{"compound": "ZrP", "space_group": "Fm-3m", "method": "PET-OMAD-S (machine-learned potential)", "polycrystalline P-wave velocity [km/s]": 6.197, "polycrystalline shear wave velocity [km/s]": 3.234, "elastic-constant Debye temperature T_D [K]": 411.6}
{"compound": "zinc-blende InSb", "space_group": "F-43m", "method": "r2SCAN", "remark": "doubtful: the gap is so narrow that the bands may be crossed or inverted", "calculated bandgap energy [eV]": 0.02, "measured": "band gap 0.17 eV (zincblende, 300 K)"}
{"compound": "TiFe", "space_group": "Cmmm, #65", "system": "on the lattice of MnFe", "method": "PBEsol+DMFT", "max. long-lived d moment (PM state) [Bohr magnetons]": 0.467, "maximum equal-time d-shell moment [Bohr magnetons]": 1.740, "ratio of the quasiparticle effective mass to the band mass": 1.458}
{"compound": "MnCo2AuN", "space_group": "P4/mmm, #123", "system": "on the lattice of MnCo2CuN", "method": "PBEsol", "lowest zone-center optical phonon frequency (negative if imaginary) [cm^-1]": 101.1}